Computed values

formula; space group; method; mean plasma frequency [eV]
ZrSi2-type hafnium digermanide; -; r²SCAN, from the Fermi surface; 3.82
NbSi; Cmcm; r²SCAN, from the Fermi surface; 5.49
InZr3N2; P63/mmc; r²SCAN, from the Fermi surface; 2.67
Ba4ZrNb9O18; I4/mmm; r²SCAN, from the Fermi surface; 2.61
Ti₃NiZn₂; P4mm; r²SCAN, from the Fermi surface; 2.27
Sr₃Zn₄Al₂; C2/m; r²SCAN, from the Fermi surface; 3.29
skutterudite KCo₄Sb₁₂; -; r²SCAN, from the Fermi surface; 1.62
Hf₃Si₂; P4/mbm; r²SCAN, from the Fermi surface; 3.55
BaNb₇O₉; P4/mmm; r²SCAN, from the Fermi surface; 2.94
Nb₄AlC₂; P6₃/mmc; r²SCAN, from the Fermi surface; 3.55
MoBe₃; R3̄m; r²SCAN, from the Fermi surface; 3.76
Zr4CuP; P4/mcc; r²SCAN, from the Fermi surface; 3.00
Ti₄NbIn₃; P4/mmm; r²SCAN, from the Fermi surface; 2.00
NiPdTe; Pnma; r²SCAN+rVV10, from the Fermi surface; 3.58
LiHfS₂; R3m; r²SCAN, from the Fermi surface; 4.28
KBa₂Nb₃O₉; P3̄m1; r²SCAN, from the Fermi surface; 3.75
Zr3Si2; P4/mbm; r²SCAN, from the Fermi surface; 3.54
Nb₂Se₃; P2₁/m; r²SCAN+rVV10, from the Fermi surface; 1.81
AcIn4; Imma; r²SCAN+rVV10, from the Fermi surface; 4.20
LaNb₂O₆; C2/m; r²SCAN, from the Fermi surface; 2.19
LiNb₂B₆; P6/mmm; r²SCAN+rVV10, from the Fermi surface; 4.75
Sc2SnSb; Cmcm; r²SCAN, from the Fermi surface; 2.58
Sr₂CuGa; Amm2; r²SCAN, from the Fermi surface; 3.49
Hf₅GaSn₃; P6₃/mcm; r²SCAN+rVV10, from the Fermi surface; 2.94
Ti₂NbO₆; P3̄1m; r²SCAN, from the Fermi surface; 1.77
Sc₅NbRu₆; P3̄m1; r²SCAN, from the Fermi surface; 5.38
AcPt₂Zn₄; P4₂/mnm; r²SCAN, from the Fermi surface; 4.68
Pt₃Au₂; R3̄m; r²SCAN, from the Fermi surface; 6.19
CaPtGa₄; Cmcm; r²SCAN, from the Fermi surface; 5.09
Hf₃Cu₄Si₂; P6̄2m; r²SCAN, from the Fermi surface; 2.47
A15 Mo₃Ir; -; r²SCAN, from the Fermi surface; 4.46
monoclinic tantalum trisulphide; -; r²SCAN+rVV10, from the Fermi surface; 2.08